Calculated properties

Task: estimate the r²SCAN result for La$_{3}$GaC in Pm$\bar{3}$m.
Answer: volume 27.9 Å³ per atom

Q: What does the study of a molecule's splitting in DFT (r2SCAN, on a path from the gas that only a learned potential relaxed) give for the Th$_{2}$NiP$_{2}$(10$\bar{1}$4) surface in P6$_{3}$/mmc (remark: on (10−14))?
A: The barrier to splitting gaseous H2 in r2SCAN is 0 eV.

Task: estimate the r²SCAN result for the Sc$_{3}$MgC(1 0 0) surface in Pm$\bar{3}$m.
Answer: surface energy 1.20 J/m²

Q: What does r²SCAN give for the 413 MAX phase AlTi$_{4}$N$_{3}$(10$\bar{1}$0) surface?
A: The adsorption energy of O by r2SCAN is -2.745 eV.

Q: What does r2SCAN+rVV10 give for the La$_{4}$O$_{4}$S$_{3}$(1 0 1) surface in Amm2?
A: The surface energy is 0.91 J/m².

Q: What does HSE06 give for Cd$_{2}$P$_{2}$O$_{7}$ in P$\bar{1}$?
A: The calculated least direct gap is 5.13 eV.

Task: estimate the r²SCAN result for Ba$_{2}$IrO$_{6}$ in Fm$\bar{3}$m.
Answer: magnetic moment 0.09 μB per atom

Task: estimate the r²SCAN result for the Sn$_{5}$S$_{6}$(1 1 0) surface in C2/m (remark: on (110), O next to Sn, H to S).
Answer: barrier to splitting adsorbed H2O in r2SCAN 0.77 eV, barrier to splitting gaseous H2O in r2SCAN 0.43 eV, energy of H2O's fragments side by side in r2SCAN 0.12 eV and transition-state energy for splitting H2O in r2SCAN 0.425 eV

Q: What does r2SCAN+rVV10 give for LaCuTeS in P2$_{1}$/c?
A: The magnetic moment is 0.00 μB per atom.

Task: estimate the HSE06 result for SrV2O6 in Pnma.
Answer: calculated least direct gap 4.35 eV and calculated band gap with spin-orbit coupling 4.33 eV

Q: What does r2SCAN+rVV10 give for rock-salt YS in Fm-3m?
A: The elongation of the equilibrium shape is 1, the flatness of the equilibrium shape is 1, the share of the equilibrium shape on its main form of face is 98 %, the mean surface energy of the equilibrium shape is 0.836 J/m² and the formation energy of a 5 nm particle is -2.143 eV per atom.

Q: What does r²SCAN give for KHC$_{5}$O$_{4}$S$_{2}$ in P2$_{1}$/c?
A: The formation energy is -0.72 eV per atom.